{"compound": "orthorhombic Y-Ag-Ga compound YAg₄Ga₂", "space_group": "Cmmm, no. 65", "method": "r2SCAN", "colour CIELAB (L*)": 85, "colour CIELAB (a*)": -2, "colour CIELAB (b*)": 14, "colour CIELAB (C*)": 14}
{"compound": "monoclinic Y₆SbAs₂P₃", "space_group": "C2/m, no. 12", "method": "r2SCAN", "reflectance (450 nm) [%]": 34, "reflectance (550 nm) [%]": 35, "reflectance (633 nm) [%]": 36, "reflectance (650 nm) [%]": 37}